First-principles data

compound; space group; case; functional; remark; result
HfB2; P6/mmm; C trapped at a vacancy of B, C next to 3 B; r²SCAN+rVV10 on rescaled r²SCAN geometries; not checked against measurements; "vacancy trapping energy of interstitial carbon neglecting zero-point energy (positive when trapping is favorable) 6.25 eV; energy released when the vacancy captures an interstitial C atom (positive if exothermic, with r²SCAN zero-point correction) 6.30 eV"
Au; Fm-3m; C–vacancy complex, C at a site neighboring 5 Au; RPBE on rescaled r²SCAN geometries; not checked against measurements; "vacancy trapping energy of interstitial carbon neglecting zero-point energy (positive when trapping is favorable) 0.18 eV; energy released when the vacancy captures an interstitial C atom (positive if exothermic, with r²SCAN zero-point correction) 0.20 eV"
WSi2; I4/mmm; C bound to the Si vacancy, C with 1 Si and 4 W neighbors; r²SCAN; not checked against measurements; "vacancy trapping energy of interstitial carbon neglecting zero-point energy (positive when trapping is favorable) 2.92 eV; ZPE-corrected binding energy of interstitial carbon to the vacancy (positive for attraction) 2.98 eV"
V2N; P-31m; C bound to the N vacancy, energetically preferred N site, 6 V in the coordination shell of C; r²SCAN; "not checked against measurements; the lowest interstitial has a host atom off its site, which may take a high barrier to reach; in the undisturbed crystal it would dissolve less, bind to vacancies more strongly and perhaps move faster"; "vacancy trapping energy of interstitial carbon neglecting zero-point energy (positive when trapping is favorable) 2.22 eV; ZPE-corrected binding energy of interstitial carbon to the vacancy (positive for attraction) 2.22 eV"